BaScAu [P4/nmm], (101) surface, 12.1 Å film | DFT (PBEsol) | electronic DOS in a window of about ±0.2 eV centered on the Fermi energy 1.431 states/eV per atom
SrSc₄Zn₅, thin film exposing the (110) face, thickness t ≈ 7 Å (ordered-cell indices), Na substitution at the outermost Sr sites | DFT (r2SCAN) | electronic DOS in a window of about ±0.2 eV centered on the Fermi energy 0.870 states/eV per atom
Ta2IrAl3 [P63/mmc], (10-10) surface, 13.3 Å film | DFT (PBEsol) | electronic DOS in a window of about ±0.2 eV centered on the Fermi energy 0.490 states/eV per atom
Y₅RhAu₄ [P4/mmm, #123], (101) surface, 10.3 Å thick film | hybrid DFT (HSE06) (remark: doubtful) | electronic DOS in a window of about ±0.2 eV centered on the Fermi energy 0.581 states/eV per atom
CoNiSn₄ [R-3m, #166], (11-20) surface, 6.5 Å thick film | hybrid DFT (HSE06) (remark: doubtful) | electronic DOS in a window of about ±0.2 eV centered on the Fermi energy 0.494 states/eV per atom
Y7Pd2S2 [Imm2], (010) surface, 7.4 Å film | r2SCAN+SOC | electronic DOS in a window of about ±0.2 eV centered on the Fermi energy 1.163 states/eV per atom
rhombohedral barium bismuthate, (10-10) surface, 5.3 Å thick film | r2SCAN+SOC | electronic DOS in a window of about ±0.2 eV centered on the Fermi energy 0.420 states/eV per atom
Hf2CN [P4/nmm], (110) surface, 6.8 Å film | hybrid DFT (HSE06) | electronic DOS in a window of about ±0.2 eV centered on the Fermi energy 0.169 states/eV per atom
La₂Rh₂Pd [P4/mbm, #127], (101) surface, 12.0 Å thick film | HISS | electronic DOS in a window of about ±0.2 eV centered on the Fermi energy 0.273 states/eV per atom
MgSc₂N [P6₃/mmc, #194], (10-10) surface, 5.5 Å thick film | DFT (PBEsol) (remark: doubtful) | electronic DOS in a window of about ±0.2 eV centered on the Fermi energy 1.054 states/eV per atom
TaPd₃ [Pmmn, #59], (100) surface, 9.1 Å thick film | HISS | electronic DOS in a window of about ±0.2 eV centered on the Fermi energy 0.524 states/eV per atom
Ti8Si [I4/mmm], (100) surface, 17.2 Å film | hybrid DFT (HSE06) | electronic DOS in a window of about ±0.2 eV centered on the Fermi energy 0.733 states/eV per atom
V [Im-3m], (10-10) surface, 11.1 Å film | DFT (r2SCAN) | electronic DOS in a window of about ±0.2 eV centered on the Fermi energy 1.621 states/eV per atom
Au₂GeBi₂ [P-1, #2], (010) surface, 18.0 Å thick film | DFT-LDA | electronic DOS in a window of about ±0.2 eV centered on the Fermi energy 0.423 states/eV per atom
HfMoGe [Pnma, #62], (001) surface, 4.1 Å thick film | optB86b-vdW | electronic DOS in a window of about ±0.2 eV centered on the Fermi energy 0.933 states/eV per atom
Tc2P3, (100) film, about 10 Å thick | SCAN+rVV10 | electronic DOS in a window of about ±0.2 eV centered on the Fermi energy 0.464 states/eV per atom